According to GGA-PBEsol, the band of the Hf-O stretch of OH bonded to Hf (one mode per cell) at the reacting site before the step Hf-O-H* + Hf(NMe2)4 → Hf-O-Hf(NMe2)3* + HNMe2 (earlier: HfCl4 binds at O-H and loses Cl as HCl, then H2O replaces the grafted group's Cl with OH, releasing HCl (three times)) on α-cristobalite SiO2(101) with 4.9 single silanols per nm² (1.6 nm² cell) (remark: not checked against measurements; less sure, as it couples to atoms that were held; rough, from few k-points) has an infrared intensity (per cell, summed over both in-plane directions) of 180 km/mol.

At the r2SCAN+rVV10 level, the band of the symmetric Mo-O stretch of O bonded to C and two Mo (mixed with the Mo-C stretch of C bonded to Co, three Mo and O; one mode per cell) at the reacting site after the step CoCp(CO)2 → Co(C5H5)(CO)* + CO* on bare Mo(110) (1.1 nm² cell) (remark: not checked against measurements; the product may have lower forms) shows an infrared intensity (per cell, field normal to the surface) of 0.2 km/mol.

At the r2SCAN+rVV10 level, the band of the antisymmetric N-H stretch of weakly hydrogen-bonded NH2 bonded to Ga (2 modes per cell) at the reacting site before the step N-H* + SiMe3(NMe2) → N-SiMe3* + HNMe2 on GaN(101̄0) with all Ga on-top sites singly occupied by NH₂ and all N on-top sites by H (cell covering 1.0 square nanometres) (remark: not checked against measurements) shows an infrared intensity (per cell, field normal to the surface) of 0.1 km/mol.

At the GGA-PBEsol level, the band of the bend of SiH bonded to three Si (4 modes per cell) beside the reacting site before the step SiH2Cl2(g) → SiH2Cl* + Cl* (at two bonded surface atoms (bare Si and bare Si)) on otherwise H-passivated (110) surface of Si (cell covering 1.3 square nanometres) (remark: not checked against measurements; rough, from few k-points) shows an infrared intensity (per cell, summed over both in-plane directions) of 1100 km/mol.

At the GGA-PBEsol level, the band of the O-H stretch of OH bonded to two Zr (one mode per cell) at the reacting site after the step O-H* + HfCl4 → O-HfCl3* + HCl on hydroxylated monoclinic ZrO2(-111), with 4.5 bridging OH per nm² (1.3 nm² cell) (remark: not checked against measurements; the product may have lower forms) shows an infrared intensity (per cell, field normal to the surface) of 19 km/mol.

At the GGA-PBEsol level, the band of the antisymmetric deformation of CH3 bonded to Si (mixed with the umbrella of CH3 bonded to N; 6 modes per cell) at the reacting site after the step SiMe3(NMe2) → SiMe3* + NMe2* on clean Ge(100)-p(2×2) with buckled dimers (cell covering 1.3 square nanometres) (remark: not checked against measurements; the product may have lower forms; rough, from few k-points) shows an infrared intensity (per cell, summed over both in-plane directions) of 49 km/mol.

According to GGA-PBEsol, the band of the Mo-O stretch of O bonded to two Al and Mo (mixed with the skeletal bend at Al bonded to six O; one mode per cell) at the reacting site after the step MoF6 → MoF5* + F* on adsorbate-free (0001) surface of the α polymorph of Al₂O₃ (cell covering 1.4 square nanometres) (remark: not checked against measurements; the product may have lower forms; rough, from few k-points) has an infrared intensity (per cell, summed over both in-plane directions) of 150 km/mol.

At the GGA-PBEsol level, the band of the O-H stretch of hydrogen-bonded OH bonded to Si (the higher in wavenumber of 2 such; 2 modes per cell) at the reacting site after the step O-H* + Hf(NMe2)4 → O-Hf(NMe2)3* + HNMe2 on β-Si₃N₄(0001) covered with OH (6.0 nm⁻²) and NH (6.0 nm⁻²) (cell covering 1.5 square nanometres) (remark: not checked against measurements; the product may have lower forms) shows an infrared intensity (per cell, field normal to the surface) of 44 km/mol.

At the r2SCAN+rVV10 level, the band of the bend of OH bonded to three La (mixed with the bend of OH bonded to two La; the 2nd highest in wavenumber of 4 such; one mode per cell) at the reacting site before the step O-H* + HfCl4 → O-HfCl3* + HCl on (0001)-oriented hexagonal La₂O₃ with a hydroxylated surface (OH coverage: 10.0 nm⁻²) (cell covering 1.2 square nanometres) (remark: not checked against measurements; one of several forms of this termination) shows an infrared intensity (per cell, field normal to the surface) of 6.6 km/mol.

At the rev-vdW-DF2 level, the band of the skeletal bend at CH bonded to Al and two C (mixed with the skeletal bend at CH bonded to two C; one mode per cell) at the reacting site after the step RuCp2 → Ru(C5H5)* + C5H5* on clean Al(111) (cell covering 1.1 square nanometres) (remark: not checked against measurements; the product may have lower forms) shows an infrared intensity (per cell, field normal to the surface) of 1.4 km/mol.

At the r2SCAN+rVV10 level, the band of the bend of OH bonded to two Zn (the lower in wavenumber of 2 such; one mode per cell) at the reacting site before the step O-H* + O-SiH3* → (O)2SiH2* + H2 (earlier: SiH3(NiPr2) binds at O-H and loses NiPr2 as HNiPr2) on amorphous InGaZnO₄ with 6.9 OH/nm² (cell covering 1.2 square nanometres) (remark: not checked against measurements; one small patch, and a learned potential made the glass; less sure, as it couples to atoms that were held) shows an infrared intensity (per cell, field normal to the surface) of 1.2 km/mol.

According to GGA-PBEsol, the band of the antisymmetric C-H stretch of CH3 bonded to O (2 modes per cell) at the reacting site after the step MeOH → OMe* + H* (MeOH dissociates at a bond to H) on Ru(0001) covered by a quarter monolayer of hcp-hollow O in a (2×2) structure (cell covering 1.0 square nanometres) (remark: not checked against measurements; the product may have lower forms) has an infrared intensity (per cell, field normal to the surface) of 0.1 km/mol.

At the GGA-PBEsol level, the band of the symmetric W-N stretch of N bonded to two C and two W (mixed with the motion of the slab's own bonds; one mode per cell) at the reacting site after the step SiMe3(NMe2) → SiMe3* + NMe2* on clean W(110) (cell covering 1.1 square nanometres) (remark: not checked against measurements; the product may have lower forms) shows an infrared intensity (per cell, field normal to the surface) of 0.9 km/mol.

At the GGA-PBEsol level, the band of the N-C stretch of CH2 bonded to C and N (mixed with the N-C stretch of CH3 bonded to N; the higher in wavenumber of 2 such; 3 modes per cell) at the reacting site after the step Si-H* + Hf(NEtMe)4 → Si-Hf(NEtMe)3* + HNEtMe on H-passivated Si₀.₅Ge₀.₅(100)-2×1 surface with one H atom per dimer atom (cell covering 1.2 square nanometres) (remark: not checked against measurements; one random arrangement of the alloy; the product may have lower forms) shows an infrared intensity (per cell, field normal to the surface) of 9.1 km/mol.

According to GGA-PBEsol, the band of the umbrella of CH3 bonded to C (2 modes per cell) at the reacting site after the step O-H* + GaEt3 → O-GaEt2* + C2H6 on hydroxylated (1̄11) surface of monoclinic HfO₂ with 2.3 terminal OH/nm² and 2.3 bridging OH/nm² (cell covering 1.3 square nanometres) (remark: not checked against measurements; the product may have lower forms; rough, from few k-points) has an infrared intensity (per cell, summed over both in-plane directions) of 3.0 km/mol.

According to GGA-PBEsol, the band of the antisymmetric deformation of CH3 bonded to Al and Rh (mixed with the antisymmetric deformation of CH3 bonded to Al; the higher in wavenumber of 2 such; one mode per cell) at the reacting site before the step Cl* + AlMe2* → AlMe2Cl (earlier: AlMe2Cl monomer dissociates at its bond to Cl) on bare Rh(111) (1.0 nm² cell) (remark: not checked against measurements) has an infrared intensity (per cell, field normal to the surface) of 0.0 km/mol.